Computed values

- YZrPb [No. 129]: r2SCAN electrons per atom (filled shells, Pb 6p) 3.2, band centre from the Fermi level (filled shells, Pb 6p) -2.27 eV
- SrY8 [No. 69]: r2SCAN plasma frequency 1.89 eV, rms Fermi velocity 2.17 ×10⁵ m/s, resistivity times mean free path 32.4 ×10⁻¹⁶ Ω m², lowest plasma frequency 1.56 eV, highest plasma frequency 2.37 eV, resistivity times mean free path along best axis 22.4 ×10⁻¹⁶ Ω m²
- Ni7IrPt4 [No. 164]: r2SCAN nearest neighbours (Ni–Ni) 2.43 Å, nearest neighbours (Ni–Ir) 2.57 Å, nearest neighbours (Ni–Pt) 2.63 Å
- FrGd2F7 [Cmmm]: r2SCAN electrons per atom (filled shells, Gd 5d) 0.9, band centre from the valence band top (filled shells, Gd 5d) -2.23 eV, electrons per atom (filled shells, Gd 4f) 7.1, band centre from the valence band top (filled shells, Gd 4f) -0.66 eV, electrons per atom (filled shells, F 2p) 5.6, band centre from the valence band top (filled shells, F 2p) -1.49 eV
- CH3CeO7S [No. 78]: r2SCAN+U magnetisation 0.081 T
- Ag2CuRhF6 [No. 14]: r2SCAN shear modulus 11.9 GPa, Young's modulus 34.1 GPa, Poisson ratio 0.44, density 6.42 g/cm³, hydrostatic bulk modulus 89.9 GPa, universal anisotropy index 0.16
- SrCa2Ag [Pnma]: r2SCAN nearest neighbours (Ca–Ag) 3.13 Å, nearest neighbours (Sr–Ag) 3.23 Å
- Nb2PdSe4S2 [No. 12]: r2SCAN+rVV10 colour CIELAB (L*) 67, colour CIELAB (a*) 1, colour CIELAB (b*) -2, colour CIELAB (C*) 2